Calculated properties

Compound	Symmetry	Method	E_form [eV per atom]
BaPt10Sr	No. 191	PBE	-0.51
LiNbO3-type zinc metagermanate	-	MACE-MPA-0 (machine-learned potential)	-1.63